First-principles data

AgCrS2 (space group R3m, No. 160), v_Ag⁰, relative to the pure elements, supercell of 28 atoms by PBEsol -> defect formation enthalpy ΔHf 0.21 eV
Au (space group Fm-3m, No. 225), C_i⁰, relative to the pure elements, supercell of 27 atoms by PBE (remark: doubtful: it includes the strain energy of another functional's geometry) -> defect formation enthalpy ΔHf 5.02 eV